First-principles data

Task: estimate the PET-MAD, by classical dynamics at 300 K result for KYBe4N4 (space group I4/mcm) (temperature: 1600).
Answer: coefficient of linear thermal expansion (CLTE) at 300 K from MD simulations using a universal machine-learning potential 17.4 ppm/°C